DFT-PBEsol run on Na2HOBr (P21/m, no. 11) finished: θ_D from the mean sound velocity = 264.6 K
DFT-PBEsol run on AuCoS2 (R-3m, no. 166) finished: θ_D from the mean sound velocity = 314.6 K
SG4 run on MgGeN2 (I-42d, no. 122) finished: θ_D from the mean sound velocity = 611.9 K
DFT-PBEsol run on MgCaScIn (F-43m) finished: θ_D from the mean sound velocity = 322.9 K
DFT-PBEsol run on InGaF6 (R-3, no. 148) finished: θ_D from the mean sound velocity = 348.6 K
DFT-PBEsol run on RbCuTe (P63/mmc, no. 194) finished: θ_D from the mean sound velocity = 207.5 K
DFT-PBEsol run on MgLaCuAu (R3m, no. 160) finished: θ_D from the mean sound velocity = 219.5 K
DFT-PBEsol run on YSc2In3N6 (P3m1, no. 156) finished: θ_D from the mean sound velocity = 569.7 K
DFT (r2SCAN) run on Ba2InAlO5 (Imma, no. 74) finished: θ_D from the mean sound velocity = 422.9 K
DFT-PBEsol run on Zr2AlSiGe (Imm2) finished: θ_D from the mean sound velocity = 465.5 K
DFT-PBEsol run on CaMgTe2 (R-3m, no. 166) finished: θ_D from the mean sound velocity = 260.2 K
DFT-PBEsol run on Y2Pd2O5 (P42/m, no. 84) finished: θ_D from the mean sound velocity = 390.0 K